First-principles data

| crystal | symmetry | system | theory | photon energy of the first bright exciton (counted from HSE06's gap) [eV] |
|---|---|---|---|---|
| lithium metaphosphate | C2/c, monoclinic | gap: HSE06 | the Bethe-Salpeter equation (on r2SCAN's bands, from HSE06's gap) | 6.94 |